Calculated properties

Compound  Space group  Method  Zr 4d orbital occupancy per atom  DOS-weighted average of E − EF over occupied Zr 4d states [eV]  Nb 4d orbital occupancy per atom  DOS-weighted average of E − EF over occupied Nb 4d states [eV]  Cu 3d orbital occupancy per atom  DOS-weighted average of E − EF over occupied Cu 3d states [eV]
ZrNbCu2Ge4  P4mm, No. 99  r²SCAN  3.3  -2.46  4.5  -2.68  9.7  -3.57